formula; symmetry; system; functional; result
(11-20)-oriented rhombohedral ordered PbS0.5Se0.5 surface; R-3m; d_slab = 6.5 Å; rev-vdW-DF2; work function φ 4.35 eV
(001)-oriented monoclinic CoNiAl2 surface; P2_1; d_slab = 9.1 Å; PET-OMat-S (machine-learned potential); surface formation energy 2.46 J m-2